PBEsol run on tetragonal La2S2Te (space group I4/mmm), at 2 GPa finished: lowest q = 0 optical phonon frequency ν_opt (minus sign if imaginary) = 38.45 cm^-1
r2SCAN run on CdCo3O4 (space group R-3c) finished: net magnetic moment μ = 0.00 Bohr magnetons per atom
PW91 run on hexagonal Ag4MgGe (space group P-6m2) finished: ΔHf = -0.03 eV atom⁻¹
vdW-DF-cx run on tetragonal KBiO2 (space group P4mm) finished: CBM effective mass = 0.38 mₑ